Computed values

Q: What does PBEsol give for tungsten carbide (space group #187) (WC-type phase, under pure shear stress on (11-22) along [-1-123])?
A: The true shear stress (at 1.4% shear strain) is 4.58 GPa, the true shear stress (at 3.5% shear strain) is 11.7 GPa, the true shear stress (at 7% shear strain) is 23.8 GPa, the true shear stress (at 10.5% shear strain) is 35.7 GPa, the true shear stress (at 14% shear strain) is 47.5 GPa and the true shear stress (at 17.5% shear strain) is 58.6 GPa.

Q: What does r²SCAN+rVV10 give for a gain peak (mostly the antisymmetric C-H stretch of CH3 bonded to C) in the infrared difference spectrum (after less before, reacting groups only, field normal to the surface, 20 cm-1 line width) of the step O-SiMe3* + ZnEt2 → O-ZnEt* + SiMe3Et (earlier: SiMe3(NMe2) binds at O-H and loses NMe2 as HNMe2) on hydroxylated α-Al2O3(0001) surface with 15.3 bridging OH groups per nm² (slab model with a cell area of 1.4 nm²) (remark: such values missed their lab check in r2SCAN+rVV10; the product may have lower forms)?
A: The harmonic wavenumber is 3034 cm-1.